Simulation summary

NiCuAl2 (11-20) (R3m), 5.5 Å film / DFT-PBEsol / γ_surf: 1.50 J m-2
BaReF6 (11-20) (R-3m), 11.2 Å film / SevenNet-0 (machine-learned potential) / γ_surf: 0.13 J m-2
Pd3Ag (Pm-3m), (111) surface, 6.8 Å film / DFT-HSE06 / WF: 5.11 eV
PdTeI (P42/mmc), point defect S_Te, 1 in 8 / optPBE-vdW / substitution energy: 0.17 eV
Li2CaGe (Fm-3m), point defect Cd_Li, 1 in 32 / vdW-DF-cx (remark: doubtful: it includes the strain energy of another functional's geometry) / substitution energy: 0.98 eV
CaP4 (P21/c) / DFT-PBEsol / atomic volume: 22.6 Å³ per atom
Sr3SiO (Pnma), (001) surface, 10.6 Å film / DFT-PBEsol / electron affinity (EA): 1.73 eV
Tl2TiCl2Br4 (C2/m) / DFT-HSE06 / theoretical lowest direct band-gap energy E_dir: 2.708 eV
Al3BNP3 (010) (Cm), 5.2 Å film / DFT-r2SCAN / ionisation energy: 5.32 eV
Y4Sb2PBi (P4/mmm) / PET-OMat-S (machine-learned potential) / B_0: 60 GPa
Ir2Zn2Ga (P4/mbm), point defect Al_Zn, 1 in 12 / DFT-PBEsol / D(E) averaged from about 0.4 eV below to about 0.4 eV above E_F: 0.322 states/eV per atom
Ag2CdSiS4 (I-42m), (100) surface, 8.3 Å film / DFT-r2SCAN / average nearest-neighbor distance: 2.245 Å / film thickness measured between the outermost atomic centers: 8.589 Å / minimum interatomic distance: 2.087 Å
Ba2InGaO5 (Ima2), point defect Zn_Ga, 1 in 4 / DFT-PBEsol (remark: doubtful: the moment doesn't fit the electron count, so bands are partly filled on this k-mesh) / theoretical widest band gap in the vicinity of the Fermi level: 1.763 eV / theoretical electronic gap between occupied and empty levels: 0.000 eV
Sc3Ru3BP2 (10-10) (P-62m), 11.3 Å film / r²SCAN+SOC / WF: 3.65 eV
Nb2Pt3 (C2/m), point defect Ag_Pt (next to 8 Nb and 4 Pt), 1 in 21 / DFT-r2SCAN / unit-cell parameter a: 4.896 Å / cell parameter along the b axis: 14.32 Å / lattice parameter c: 2.805 Å / ⟨d⟩ from the doped site to its 12 NNs: 2.890 Å / volume change per atom: 0.454 %
Hf5Rh4Zn (P4/mmm), point defect Zr_Hf (site 1 of 3), 1 in 20 / r²SCAN+D3(BJ)+SOC / D(E) averaged from about 0.4 eV below to about 0.4 eV above E_F: 0.707 states/eV per atom